Pb2ScTaO6 (P4/mmm) was studied in r²SCAN, where its density equals 9.065 g/cm^3, its mean nearest-neighbor separation equals 2.145 Å, its a-axis lattice constant equals 4.056 Å, its c equals 8.197 Å and its mean Pb-site bond distance (CN = 12) equals 2.888 Å.

Sr3Ru2Se7 (I4/mmm) was studied in r²SCAN, where its density equals 5.698 g/cm^3, its mean nearest-neighbor separation equals 2.689 Å, its a-axis lattice constant equals 4.669 Å, its c equals 27.21 Å and its d_avg (Se site to first-shell neighbours) equals 2.570 Å.

VFeCoGa (F-43m) (uniaxial strain ε = -1.6% along [001]) was studied in PBEsol, where its density equals 8.623 g/cm^3, its mean nearest-neighbor separation equals 2.451 Å, its shortest center-to-vertex distance in the V coordination polyhedron equals 2.451 Å, its maximum distance from V to its first-shell neighbors equals 2.451 Å and its ⟨ε⊥⟩ equals 0.712 %.

CuV2O6 (Amm2) was studied in HSE06, where its density equals 3.292 g/cm^3, its mean nearest-neighbor separation equals 1.743 Å, its a-axis lattice constant equals 5.135 Å, its lattice constant b equals 5.364 Å and its c equals 9.574 Å.

Within HSE06, Ba2PdS (R-3m) is found to have a density of 5.056 g/cm^3, a mean nearest-neighbor separation of 3.221 Å, an a-axis lattice constant of 4.544 Å, a c of 22.77 Å and a mean S-site bond distance (CN = 6) of 3.204 Å.

Within HSE06, CdHgS2 (Cm) is found to have a density of 6.082 g/cm^3 and a mean nearest-neighbor separation of 2.554 Å.

Within HSE06, Sr4N2FCl (R-3m) is found to have a density of 4.272 g/cm^3, a mean nearest-neighbor separation of 2.684 Å, an a-axis lattice constant of 3.831 Å, a c of 39.71 Å and a mean Cl-site bond distance (CN = 6) of 3.127 Å.

Cu2ZnSiS2Se2 (P1) was studied in r²SCAN, where its density equals 4.722 g/cm^3, its mean nearest-neighbor separation equals 2.247 Å, its a-axis lattice constant equals 5.410 Å, its lattice constant b equals 5.411 Å, its c equals 6.525 Å and its mean Si-site bond distance (CN = 4) equals 2.228 Å.

Within r²SCAN, Sr2ScInTe4 (P2/m) is found to have a density of 5.180 g/cm^3, a mean nearest-neighbor separation of 3.120 Å, an a-axis lattice constant of 7.725 Å, a lattice constant b of 4.557 Å, a c of 8.128 Å and a ∠(a, c) of the conventional cell of 108.7 degrees.

Al7N3As3Sb (Imm2) was studied in r²SCAN, where its density equals 4.011 g/cm^3, its mean nearest-neighbor separation equals 2.178 Å, its a-axis lattice constant equals 3.641 Å, its lattice constant b equals 3.664 Å, its c equals 35.84 Å and its d_avg (Al site to first-shell neighbours) equals 2.156 Å.

Within r²SCAN, Mo2CoAl3 (R-3m) is found to have a density of 6.726 g/cm^3, a mean nearest-neighbor separation of 2.474 Å, an a-axis lattice constant of 5.012 Å, a c of 11.30 Å and a mean Mo-site bond distance (CN = 16) of 2.894 Å.

lithium orthoantimonate (I4/mmm) was studied in PBEsol, where its density equals 4.675 g/cm^3, its mean nearest-neighbor separation equals 2.013 Å, its a-axis lattice constant equals 4.138 Å, its c equals 8.572 Å and its mean Sb-site bond distance (CN = 6) equals 2.016 Å.

Within PBEsol, Hg2Sn4Se5Te (P3m1) is found to have a density of 7.520 g/cm^3, a mean nearest-neighbor separation of 2.934 Å, an a-axis lattice constant of 4.221 Å, a c of 20.01 Å and a mean Hg-site bond distance (CN = 6) of 2.926 Å.

YFeCd5 (P4/mmm) was studied in PBEsol (remark: not the ground state), where its density equals 7.821 g/cm^3, its mean nearest-neighbor separation equals 2.828 Å, its a-axis lattice constant equals 4.621 Å, its c equals 7.029 Å and its d_avg (Cd site to first-shell neighbours) equals 3.094 Å.

Within r²SCAN, V3AlN (Cmcm) is found to have a density of 5.400 g/cm^3, a mean nearest-neighbor separation of 2.099 Å, an a-axis lattice constant of 2.879 Å, a lattice constant b of 10.39 Å, a c of 7.971 Å and a mean Al-site bond distance (CN = 8) of 2.618 Å.

CoPd2PtGe8 (C2) was studied in r²SCAN, where its density equals 8.773 g/cm^3, its mean nearest-neighbor separation equals 2.514 Å, its a-axis lattice constant equals 5.907 Å, its lattice constant b equals 11.43 Å, its c equals 5.878 Å and its ∠(a, c) of the conventional cell equals 90.09 degrees.

Within r²SCAN, CuV2Se4 (C2/m) is found to have a density of 6.354 g/cm^3, a mean nearest-neighbor separation of 2.479 Å, an a-axis lattice constant of 13.40 Å, a lattice constant b of 3.433 Å, a c of 6.149 Å and a ∠(a, c) of the conventional cell of 117.2 degrees.

C5H4Cl2OS2 (C2/c) was studied in r2SCAN+D3(BJ), where its density equals 1.800 g/cm^3, its mean nearest-neighbor separation equals 1.340 Å, its a-axis lattice constant equals 14.52 Å, its lattice constant b equals 7.821 Å, its c equals 7.293 Å and its ∠(a, c) of the conventional cell equals 106.6 degrees.

Within r²SCAN, Li2ZnTi3O8 (P2_13) ((001)-plane biaxial strain: -0.8%) is found to have a density of 4.038 g/cm^3, a mean nearest-neighbor separation of 1.914 Å, a shortest center-to-vertex distance in the Ti coordination polyhedron of 1.855 Å, a maximum distance from Ti to its first-shell neighbors of 2.081 Å and a strain perpendicular to the (001) plane of 0.856 %. In experiments on unstrained Li2ZnTi3O8 (ordered spinel, P4332), the density is 3.97 g/cm³ (X-ray density).

HfZrV2S4Se4 (C2/m) was studied in rev-vdW-DF2, where its density equals 5.379 g/cm^3, its mean nearest-neighbor separation equals 2.484 Å, its a-axis lattice constant equals 24.04 Å, its lattice constant b equals 3.495 Å, its c equals 6.197 Å and its ∠(a, c) of the conventional cell equals 104.7 degrees.

AuCuIn2Si4 (P3m1) was studied in r²SCAN, where its density equals 6.531 g/cm^3, its mean nearest-neighbor separation equals 2.559 Å, its a-axis lattice constant equals 3.901 Å, its c equals 11.62 Å and its d_avg (Si site to first-shell neighbours) equals 2.665 Å.

Na2TaNbO6 (R3) was studied in r²SCAN, where its density equals 5.807 g/cm^3, its mean nearest-neighbor separation equals 2.005 Å, its a-axis lattice constant equals 5.485 Å, its c equals 13.69 Å and its mean Na-site bond distance (CN = 6) equals 2.473 Å.

Within r²SCAN, PdCu2In2 (R-3m) is found to have a density of 9.514 g/cm^3, a mean nearest-neighbor separation of 2.669 Å, an a-axis lattice constant of 4.416 Å, a c of 14.36 Å and a mean In-site bond distance (CN = 14) of 2.949 Å.

TiZrBi (P4/nmm) was studied in PBEsol, where its density equals 8.828 g/cm^3, its mean nearest-neighbor separation equals 2.868 Å, its a-axis lattice constant equals 4.172 Å, its c equals 7.522 Å and its mean Ti-site bond distance (CN = 5) equals 2.928 Å.